- Ta₄WMo (space group P4/mmm): PET-MAD-S 1.6 (machine-learned potential) compression modulus 165 GPa
- VIr₂Zn (space group P4/mmm), under biaxial strain of +1% in the (001) plane: AM05 theoretical electronic band gap 0.0 eV
- Hf2Mo (space group I4/mmm): HSE06 (remark: without LO-TO splitting) highest Γ-point phonon frequency 160 cm-1
- BiNbO₄ (space group I4₁/a): LDA theoretical electronic band gap 2.8 eV [measured: BiNbO4 (phase not stated): band gap = 3.5 eV]